Computed values

Task: estimate the PBEsol result for a (10-10) film of Sc2FeCo3 (about 8 Å thick (on the ordered crystal's own axes)).
Answer: net moment 0.78 μB per atom

Q: What does PBEsol give for monoclinic VInF3 (110) [C2/m] (11.1 Å film)?
A: The net moment is 0.51 μB per atom.